compound; symmetry; system; functional; work function [eV]
Bi5SnLa8(101); I-4; terminated by Bi over LaBi; r²SCAN+rVV10; 3.61
Al2FeMn(001); Pmmm; terminated by Al over Fe; r2SCAN; 3.66